Q: What does DFT-r2SCAN give for B1 Ta1 V1 (P4_2/mnm)?
A: The volumetric mass density is 10.57 g/cm^3, the energy relative to competing phases is 686 meV atom⁻¹, the cohesive energy Ec is 6.29 eV per atom and the electronic DOS g(EF) is 0.42 per eV per atom.

Q: What does DFT-r2SCAN give for indium(II) sulfide (Pnnm)?
A: The volumetric mass density is 4.91 g/cm^3, the energy relative to competing phases is -37 meV atom⁻¹ and the cohesive energy Ec is 3.38 eV per atom.
In experiments on it, the density is 5.2 g/cm³ (orthorhombic, 298 K).

Task: estimate the r2SCAN+rVV10 result for dilead chromate oxide (C2/m).
Answer: volumetric mass density 7.21 g/cm^3, energy relative to competing phases -26 meV atom⁻¹ and cohesive energy Ec 4.72 eV per atom
In the lab, it shows a density of 7.073 g/cm³ (phoenicochroite, from unit cell, X-ray).

Task: estimate the DFT-r2SCAN result for Co2 In4 Sc5 (Pbam).
Answer: volumetric mass density 6.13 g/cm^3, energy relative to competing phases 2 meV atom⁻¹, cohesive energy Ec 4.05 eV per atom and electronic DOS g(EF) 0.48 per eV per atom

Q: What does DFT-r2SCAN give for Ag1 Ca1 Tl1 (P-6m2)?
A: The volumetric mass density is 7.78 g/cm^3, the energy relative to competing phases is 2 meV atom⁻¹, the cohesive energy Ec is 2.70 eV per atom and the electronic DOS g(EF) is 0.45 per eV per atom.

Q: What does DFT-r2SCAN give for AcVO3 (Pm-3m)?
A: The volumetric mass density is 8.71 g/cm^3, the energy relative to competing phases is 7 meV atom⁻¹, the cohesive energy Ec is 6.63 eV per atom and the electronic DOS g(EF) is 0.21 per eV per atom.

Task: estimate the DFT-r2SCAN result for Al3 Na7 O8 (P-1).
Answer: volumetric mass density 2.68 g/cm^3, energy relative to competing phases -9 meV atom⁻¹ and cohesive energy Ec 4.65 eV per atom

Task: estimate the r2SCAN+rVV10 result for Nb1 Te4 Zr1 (C2/m).
Answer: volumetric mass density 6.66 g/cm^3, energy relative to competing phases 47 meV atom⁻¹, cohesive energy Ec 4.52 eV per atom and electronic DOS g(EF) 0.53 per eV per atom

Q: What does DFT-r2SCAN give for calcite-type chromium orthoborate?
A: The volumetric mass density is 4.26 g/cm^3, the energy relative to competing phases is -35 meV atom⁻¹ and the cohesive energy Ec is 6.16 eV per atom.

Q: What does DFT-r2SCAN give for V6Ga2N (I4/mmm)?
A: The volumetric mass density is 6.66 g/cm^3, the energy relative to competing phases is 12 meV atom⁻¹, the cohesive energy Ec is 4.82 eV per atom and the electronic DOS g(EF) is 0.59 per eV per atom.

Task: estimate the DFT-r2SCAN result for Mn5Si3-type Zr5Si3 (P6_3/mcm).
Answer: volumetric mass density 5.81 g/cm^3, energy relative to competing phases 22 meV atom⁻¹, cohesive energy Ec 6.17 eV per atom and electronic DOS g(EF) 0.37 per eV per atom
In experiments on it, the density is 5.82 g/cm³.

Task: estimate the DFT-r2SCAN result for Ba2ZnGe2O7 (P-421m).
Answer: volumetric mass density 5.09 g/cm^3, energy relative to competing phases -22 meV atom⁻¹ and cohesive energy Ec 5.15 eV per atom

Task: estimate the DFT-r2SCAN result for CrAu4 (I4/m).
Answer: volumetric mass density 16.35 g/cm^3, energy relative to competing phases -5 meV atom⁻¹, cohesive energy Ec 3.52 eV per atom and electronic DOS g(EF) 0.25 per eV per atom

Q: What does DFT-r2SCAN give for La2 O5 Zr1 (Pnma)?
A: The volumetric mass density is 5.95 g/cm^3, the energy relative to competing phases is 20 meV atom⁻¹ and the cohesive energy Ec is 7.21 eV per atom.

Task: estimate the DFT-r2SCAN result for Cu1 Ge2 Hf1 (P4/nmm).
Answer: volumetric mass density 9.96 g/cm^3, energy relative to competing phases -3 meV atom⁻¹, cohesive energy Ec 4.92 eV per atom and electronic DOS g(EF) 0.36 per eV per atom

Task: estimate the DFT-r2SCAN result for Ca2 O3 Sr1 (Immm).
Answer: volumetric mass density 4.00 g/cm^3, energy relative to competing phases 30 meV atom⁻¹ and cohesive energy Ec 5.52 eV per atom

Task: estimate the r2SCAN+rVV10 result for In3AsP2 (Cc).
Answer: volumetric mass density 5.06 g/cm^3, energy relative to competing phases 2 meV atom⁻¹ and cohesive energy Ec 3.37 eV per atom

Task: estimate the DFT-r2SCAN result for Sc2CrC3 (Pbam).
Answer: volumetric mass density 4.42 g/cm^3, energy relative to competing phases 14 meV atom⁻¹, cohesive energy Ec 6.21 eV per atom and electronic DOS g(EF) 0.34 per eV per atom

Q: What does DFT-r2SCAN give for As2 Au1 (Pa-3)?
A: The volumetric mass density is 9.42 g/cm^3, the energy relative to competing phases is 44 meV atom⁻¹, the cohesive energy Ec is 3.03 eV per atom and the electronic DOS g(EF) is 0.45 per eV per atom.

Q: What does DFT-r2SCAN give for As3 N1 Sn2 Zn2 (C2)?
A: The volumetric mass density is 5.81 g/cm^3, the energy relative to competing phases is 92 meV atom⁻¹, the cohesive energy Ec is 2.98 eV per atom and the electronic DOS g(EF) is 0.00 per eV per atom.

Task: estimate the r2SCAN+rVV10 result for Ga1 Sc4 Te3 (P2/c).
Answer: volumetric mass density 5.39 g/cm^3, energy relative to competing phases 27 meV atom⁻¹, cohesive energy Ec 4.61 eV per atom and electronic DOS g(EF) 0.36 per eV per atom

Task: estimate the DFT-r2SCAN result for wurtzite-derived zinc silicon nitride.
Answer: volumetric mass density 4.91 g/cm^3, energy relative to competing phases -206 meV atom⁻¹ and cohesive energy Ec 4.90 eV per atom

Q: What does r2SCAN+rVV10 give for Ba1 Ca1 Ge1 S4 (P2_1/m)?
A: The volumetric mass density is 3.57 g/cm^3, the energy relative to competing phases is 11 meV atom⁻¹ and the cohesive energy Ec is 4.64 eV per atom.

Task: estimate the DFT-r2SCAN result for Ge5 La8 S1 (I-4).
Answer: volumetric mass density 6.21 g/cm^3, energy relative to competing phases 39 meV atom⁻¹, cohesive energy Ec 4.97 eV per atom and electronic DOS g(EF) 0.70 per eV per atom